DFT results

## YLu5Al2N2 in I4/mmm
MACE-MPA-0 (machine-learned potential) results
volume: 20.3 Å³ per atom

## In₃SbSe₂ in #139
LDA results
remark: doubtful
density of states within about 0.4 eV of the Fermi level: 0.307 states/eV per atom